Calculated properties

Calculations on a neutral In vacancy (V_{In}) (site 3 of 3) in InAlN2 in P3m1 (36-atom cell) with SCAN yield a net spin magnetization integrated over the cell of 2.969 μ_B and a maximum atom-resolved spin moment of 0.554 μ_B.

With r2SCAN, we obtain for a neutral Zn vacancy (V_{Zn}) in MgZnSe2 in P3m1 (36-atom cell) a net spin magnetization integrated over the cell of 2 μ_B and a maximum atom-resolved spin moment of 0.232 μ_B.

Calculations on a neutral As vacancy (V_{As}) (site 2 of 2) in Al2PAs in P-4m2 (24-atom cell) with TASK (remark: doubtful) yield a net spin magnetization integrated over the cell of 0.354 μ_B and a maximum atom-resolved spin moment of 0.042 μ_B.

With HSE06, we obtain for Te substituting for Sb in Na9Sb2P in C2/m (1 in 4) (remark: doubtful) a net spin magnetization integrated over the cell of 0.000 μ_B and a maximum atom-resolved spin moment of 0.000 μ_B.

With RPBE, we obtain for a neutral Mg vacancy (V_{Mg}) (site 2 of 3) in Mg3Al2O6 in R3m (44-atom cell) a net spin magnetization integrated over the cell of 2 μ_B and a maximum atom-resolved spin moment of 0.574 μ_B.

With B3LYP, we obtain for neutral As on the Al site (As_{Al}) (site 2 of 4) in Al4BAs5 in R3m (40-atom cell) (remark: doubtful: the k-mesh, or the interpolation on it, may be too coarse) a net spin magnetization integrated over the cell of 0.000 μ_B and a maximum atom-resolved spin moment of 0.000 μ_B.

Calculations on S replacing N (S_{N}) in Li2CN2 in I4/mmm (1 in 18) with PW91 (remark: doubtful: the moment doesn't fit the electron count, so bands are partly filled on this k-mesh) yield a net spin magnetization integrated over the cell of 0.827 μ_B and a maximum atom-resolved spin moment of 0.219 μ_B.

Calculations on Sn replacing Al (Sn_{Al}) (site 1 of 3) in GaAl3O6 in R3 (1 in 12) with PBE yield a net spin magnetization integrated over the cell of 0.926 μ_B and a maximum atom-resolved spin moment of 0.705 μ_B.

With r2SCAN+D3(BJ)-ATM, we obtain for a neutral F vacancy (V_{F}) (site 2 of 4) in NaSb3F10 in P63 (28-atom cell) a net spin magnetization integrated over the cell of 1 μ_B and a maximum atom-resolved spin moment of 0.099 μ_B.

Calculations on a neutral O vacancy (Vac_{O}) (site 5 of 6) in Ta3VO10 in Amm2 (28-atom cell) with PBE yield a net spin magnetization integrated over the cell of 2 μ_B.

With PBE, we obtain for Br replacing Se (Br_{Se}) in GeSiS2Se2 in P1 (1 in 12) a net spin magnetization integrated over the cell of 1 μ_B and a maximum atom-resolved spin moment of 0.148 μ_B.

With PBEsol, we obtain for a neutral Ga vacancy (V_{Ga}) (site 1 of 5) in Ga5AlSb6 in P3m1 (36-atom cell) (remark: doubtful) a net spin magnetization integrated over the cell of 1 μ_B.

Calculations on Hg replacing B (Hg_{B}) in GaB2Al3N6 in P31m (16.7% Hg) with revPBE+D3 (remark: doubtful: the moment doesn't fit the electron count, so bands are partly filled on this k-mesh) yield a net spin magnetization integrated over the cell of 0.858 μ_B and a maximum atom-resolved spin moment of 0.066 μ_B.

Calculations on Ni replacing Zn (Ni_{Zn}) in CoZnO3 in R-3 (1 in 8) with PBEsol yield a net spin magnetization integrated over the cell of 5.999 μ_B and a maximum atom-resolved spin moment of 0.674 μ_B.

Calculations on a neutral Cs vacancy (V_{Cs}) in CsK3IBr3 in Pm-3m (32-atom cell) with PBEsol yield a net spin magnetization integrated over the cell of 1 μ_B and a maximum atom-resolved spin moment of 0.079 μ_B.

Calculations on Ag substituting for Sr in rock-salt SrO in Fm-3m (12.5% Ag) with PBEsol (remark: doubtful) yield a net spin magnetization integrated over the cell of 0.342 μ_B and a maximum atom-resolved spin moment of 0.083 μ_B.

Calculations on Ag replacing Zn (Ag_{Zn}) (site 3 of 3) in Mg3Zn5Te8 in Pmm2 (1 in 10) with PBE (remark: doubtful) yield a net spin magnetization integrated over the cell of 0.284 μ_B and a maximum atom-resolved spin moment of 0.054 μ_B.

Calculations on Al substituting for Ge in beta-Ge3N4 in P63/m (1 in 12) with PBE (remark: doubtful: the moment doesn't fit the electron count, so bands are partly filled on this k-mesh) yield a net spin magnetization integrated over the cell of 0.843 μ_B and a maximum atom-resolved spin moment of 0.162 μ_B.

Calculations on Mg replacing Sc (Mg_{Sc}) in zinc blende ScN (12.5% Mg) with PBE yield a net spin magnetization integrated over the cell of 1 μ_B and a maximum atom-resolved spin moment of 0.111 μ_B.

Calculations on a neutral O vacancy (site 4 of 7) in K3B2Ta2NbO12 in Amm2 (40-atom cell) with PW91 yield a net spin magnetization integrated over the cell of 1.932 μ_B and a maximum atom-resolved spin moment of 0.616 μ_B.

With PBE, we obtain for a neutral In-on-P antisite in wurtzite InP in P63mc (36-atom cell) (remark: doubtful) a net spin magnetization integrated over the cell of 0.249 μ_B and a maximum atom-resolved spin moment of 0.035 μ_B.

Calculations on Sb replacing Mo (Sb_{Mo}) in MoWSe4 in P-3m1 (25% Sb) with PBE+D3(BJ) (remark: doubtful) yield a net spin magnetization integrated over the cell of 0.080 μ_B and a maximum atom-resolved spin moment of 0.021 μ_B.

With rev-vdW-DF2, we obtain for Fe replacing W (Fe_{W}) in WMoS2Te2 in P3m1 (1 in 4) a net spin magnetization integrated over the cell of 2.003 μ_B and a maximum atom-resolved spin moment of 1.880 μ_B.

Calculations on S substituting for N (next to 2 Ge and 1 Si) in GeSiN2O in P21 (8.33% S) with LDA yield a net spin magnetization integrated over the cell of 1 μ_B and a maximum atom-resolved spin moment of 0.291 μ_B.

With r2SCAN, we obtain for a neutral Zr vacancy (V_{Zr}) in beta-ZrNI (24-atom cell) (remark: doubtful) a net spin magnetization integrated over the cell of 1.907 μ_B.

Calculations on K replacing Ba (K_{Ba}) in Ba2H3NO6 in P-62m (1 in 4) with r2SCAN yield a net spin magnetization integrated over the cell of 0.998 μ_B and a maximum atom-resolved spin moment of 0.133 μ_B.

Calculations on Bi substituting for Ge in rutile GeO2 in P42/mnm (1 in 8) with LDA (remark: doubtful) yield a net spin magnetization integrated over the cell of 0.000 μ_B and a maximum atom-resolved spin moment of 0.000 μ_B.

With PBE+D3(BJ), we obtain for Hg substituting for Al (6-fold site) in InGaAl2O6 in Cm (1 in 6) (remark: doubtful: a missing or small moment may come from starting with too little spin, or none) a net spin magnetization integrated over the cell of 0.000 μ_B and a maximum atom-resolved spin moment of 0.000 μ_B.

With PBEsol, we obtain for Sc replacing Hf (Sc_{Hf}) (site 2 of 2) in Hf3ZrO8 in P-42m (1 in 6) (remark: doubtful) a net spin magnetization integrated over the cell of 0.226 μ_B and a maximum atom-resolved spin moment of 0.015 μ_B.

Calculations on C substituting for N (site 2 of 2) in β-Si3N4 in P63/m (1 in 16) with PBE+D3 yield a net spin magnetization integrated over the cell of 1 μ_B and a maximum atom-resolved spin moment of 0.374 μ_B.

Calculations on In replacing Cd (In_{Cd}) (site 2 of 2) in CdZn2Se3 in P3m1 (1 in 6) with PBE (remark: doubtful: the moment doesn't fit the electron count, so bands are partly filled on this k-mesh) yield a net spin magnetization integrated over the cell of 0.778 μ_B and a maximum atom-resolved spin moment of 0.131 μ_B.

Calculations on Al replacing Si (Al_{Si}) (site 5 of 5) in PbGeSi14 in P-42m (1 in 28) with PBE (remark: doubtful) yield a net spin magnetization integrated over the cell of 0.245 μ_B and a maximum atom-resolved spin moment of 0.015 μ_B.